DFT results

Q: What does r2SCAN give for rubidium germyl (RbGeH3) [#62]?
A: The computed band gap is 2.97 eV.

Q: What does HSE06 give for KAuSe2 [#127]?
A: The computed band gap is 1.66 eV.

Task: estimate the HSE06 result for Gd2MgSeS3 [#166].
Answer: computed band gap 2.30 eV

Q: What does PBE give for Cs12Ag2S5 [#2]?
A: The computed band gap is 1.65 eV.

Task: estimate the HSE06 result for Rb2NaVO4 [#113].
Answer: computed band gap 5.27 eV

Q: What does r2SCAN give for LiFeTiO4 [#74]?
A: The computed band gap is 1.35 eV.

Task: estimate the PBE result for SrFeH8 [P42/nmc] (no spin).
Answer: computed band gap 2.18 eV

Task: estimate the HSE06 result for Ba2AgH5 [P4/mmm].
Answer: computed band gap 0.05 eV